{"compound": "NbTaN2", "space_group": "P3m1, No. 156", "system": "at 5 GPa", "method": "r²SCAN", "lattice parameter a [Å]": 3.128, "c-axis length [Å]": 18.13, "density [g/cm^3]": 9.791, "average distance from each atom to its closest neighbor [Å]": 1.962, "shortest center-to-vertex distance in the N coordination polyhedron [Å]": 1.949, "d_max from N to its first coordination shell [Å]": 2.103}
{"compound": "Pb3Ge2", "space_group": "R-3m", "method": "rev-vdW-DF2", "remark": "doubtful: it includes the strain energy of another functional's geometry", "heat of formation [eV per atom]": 0.18}
{"compound": "ZrWO5", "space_group": "I4mm", "system": "at 20 GPa", "method": "GGA-PBEsol", "atomic volume [A^3/atom]": 13.6}
{"compound": "Cu5IrWTi3", "space_group": "Amm2, No. 38", "method": "WC", "density of states within about 0.2 eV of the Fermi energy [states/eV per atom]": 0.714}
{"compound": "ilmenite-type nickel titanate", "system": "+2.4% biaxial strain in the (0001) plane", "experiment": "unstrained NiTiO3 (R-3): ordered moment 2.3 μB (for Ni, neutron diffraction)", "method": "GGA-PBE", "largest local magnetic moment (spin contribution) [μ_B]": 1.534, "elastic strain energy [meV atom⁻¹]": 12.80, "average in-plane stress (tensile positive) [GPa]": 8.431}
{"compound": "PbK4P2", "space_group": "R-3m, No. 166", "method": "PET-OMat-S (machine-learned potential)", "elastic stiffness coefficient c44 [GPa]": 7.65, "ν (Hill average)": 0.251, "aggregate compressional wave velocity VP [km s⁻¹]": 3.102, "polycrystalline transverse sound velocity [km s⁻¹]": 1.789, "elastic-constant Debye temperature TD [K]": 174.1}
{"compound": "Ti2Si3C5", "space_group": "P3m1, No. 156", "system": "at 10 GPa", "method": "GGA-PBEsol", "remark": "doubtful", "εs": 17.9}
{"compound": "SbSBr", "space_group": "Pnma", "system": "+2% biaxial strain in the (010) plane", "experiment": "unstrained SbSBr (SbSI type, Pnma): band gap 2.22 eV", "method": "HSE06@PBE", "calculated Eg (direct) [eV]": 2.557}
{"compound": "YFe9Sn4", "space_group": "I4/mcm", "method": "GGA-PBE", "atomic volume [A^3/atom]": 16.0}
{"compound": "Ta2NbP3", "space_group": "P-3m1", "method": "GGA-PBEsol", "lowest optical-branch frequency at the BZ center (negative for an imaginary mode) [cm-1]": 49.52}
{"compound": "Li3Ga3NbO8", "space_group": "R-3m", "method": "PW91", "remark": "doubtful", "density of states within about 0.4 eV of the Fermi energy [states/eV per atom]": 0.243}
{"compound": "NbRuN2", "space_group": "P4/mmm, No. 123", "method": "DFT-LDA", "remark": "doubtful: it includes the strain energy of another functional's geometry", "heat of formation [eV per atom]": -0.51}
{"compound": "NiC3P4", "space_group": "I-42m, No. 121", "method": "MACE-MPA-0 (machine-learned potential)", "polycrystalline shear modulus in the Voigt-Reuss-Hill approximation [GPa]": 27.60, "E_VRH [GPa]": 76.91, "elastic stiffness coefficient c11 [GPa]": 160.8, "elastic stiffness coefficient c12 [GPa]": 103.2, "elastic stiffness coefficient c13 [GPa]": 101.7, "elastic stiffness coefficient c33 [GPa]": 148.8}
{"compound": "CrAuO2", "space_group": "R-3m, No. 166", "method": "r²SCAN", "remark": "not the ground state", "density [g/cm^3]": 9.671, "average distance from each atom to its closest neighbor [Å]": 2.019, "lattice parameter a [Å]": 3.017, "c-axis length [Å]": 18.35, "avg. NN distance at the Au site (2 neighbors) [Å]": 2.077}
{"compound": "NbTaO4", "space_group": "Cmmm, No. 65", "method": "revTPSS", "remark": "doubtful: it includes the strain energy of another functional's geometry", "heat of formation [eV per atom]": -2.50}
{"compound": "4H-zinc sulfide", "method": "GGA-PBEsol", "relative total energy (R3m phase taken as zero) [meV atom⁻¹]": -0.03}
{"compound": "Ga2NP", "space_group": "P3m1, No. 156", "system": "on the lattice of Al2NP", "method": "PET-OMAD-S (machine-learned potential)", "remark": "without LO-TO splitting", "highest optical phonon frequency at Γ [cm-1]": 572}
{"compound": "Ga3AlIn2N6", "space_group": "P31m", "system": "-1.5% uniaxial strain along [1-100]", "method": "PW91", "harmonic average of the effective mass of holes over crystal directions [mₑ]": 0.386}
{"compound": "NbWSe3Te", "space_group": "P3m1, No. 156", "system": "+3% biaxial strain in the (0001) plane", "method": "rev-vdW-DF2", "atomic volume [A^3/atom]": 23.4}
{"compound": "ZrHfN2", "space_group": "P3m1, No. 156", "method": "AM05", "density of states within about 0.4 eV of the Fermi energy [states/eV per atom]": 0.318}
{"compound": "NiCo2Fe2", "space_group": "R3m, No. 160", "method": "EAM (force field)", "B0 [GPa]": 146}
{"compound": "ReW3S6Se2", "space_group": "P3m1, No. 156", "method": "GFN1-xTB (tight binding)", "remark": "doubtful: it relaxed to a cell whose proportions differ from the given one's by over 8%", "elastic stiffness coefficient c33 [GPa]": 82.69, "elastic stiffness coefficient c44 [GPa]": 10.37}
{"compound": "NbTa5C6", "space_group": "P-6, No. 174", "method": "GGA-PBE", "density of states within about 0.4 eV of the Fermi energy [states/eV per atom]": 0.511}
{"compound": "Al5BN6", "space_group": "R3, No. 146", "method": "TPSS", "electron band mass [mₑ]": 0.35}